Computed values

[HSE06 on r2SCAN geometries] amorphous indium-zinc oxide (5:1 In:Zn), In atom (bonded to 5 O; 3.78 Å from the defect) at an O vacancy holding one H (charge -1; as H on metal; the missing O was bonded to 4 In; nearest metals In at 1.7 Å, In at 2.4 Å, In at 2.4 Å, In at 2.8 Å and Zn at 3.4 Å) (remark: such values missed their lab check, which had only other elements; a learned potential made the glass; metals trap two of the electrons, and in HSE06 such forms are almost never as stable as charge +1): ¹¹⁵In NQCC (C_Q) = -351 MHz
[HSE06 on r2SCAN geometries] amorphous indium-zinc oxide (2:1 In:Zn), In atom (bonded to 5 O; 3.99 Å from the defect) at interstitial H (charge -1; as H on metal; nearest metals Zn at 1.6 Å, Zn at 2.2 Å, Zn at 2.7 Å, In at 2.8 Å and Zn at 3.0 Å) (remark: such values missed their lab check, which had only other elements; a learned potential made the glass; usually not the lowest form at this charge; includes a lasting rearrangement of the glass): ¹¹⁵In NQCC (C_Q) = -89 MHz